We ran ωB97X-D3(BJ) on gaseous WF4(OH) (name: tetrafluoro(hydroxo)tungsten) and found that its largest F–W–O bond angle is 113 deg.
When gaseous WF5(OtBu)⁺ (doublet, cation of: (tert-butoxo)pentafluorotungsten) is calculated with ωB97X-D3(BJ) (remark: the ion is at best metastable), the largest F–W–O bond angle is 176 deg.
We ran ωB97X-D3(BJ) on gaseous WF5(OtBu)⁻ (doublet, anion of: (tert-butoxo)pentafluorotungsten) and found that its largest F–W–O bond angle is 175 deg.
When gaseous WF5(OiPr)⁺ (doublet, cation of: pentafluoro(isopropoxo)tungsten) is calculated with ωB97X-D3(BJ) (remark: the ion is at best metastable), the largest F–W–O bond angle is 176 deg.